{"formula": "LaAuSTe", "sg": "Pbcm", "case": "I_S, 1 in 8", "xc": "PBEsol", "substitution energy [eV]": 1.27}
{"formula": "Sr2ZnGa2", "sg": "C2/m", "case": "neutral Zn-on-Ga antisite (4-fold site), 30-atom cell, from the pure elements", "xc": "HSE06", "remark": "doubtful: it includes the strain energy of another functional's geometry", "formation energy [eV]": 0.44}
{"formula": "Mg3ZrIr4", "sg": "P4/mmm", "case": "Va_Mg (q = 0) (site 3 of 3), 32-atom cell, from the pure elements", "xc": "r2SCAN", "formation energy [eV]": 3.56}
{"formula": "Ca2PtAu", "sg": "P4/mmm", "case": "(110) face, 5.0 Å film", "xc": "HSE03", "remark": "doubtful: it includes the strain energy of another functional's geometry", "surface energy [J/m2]": 0.65}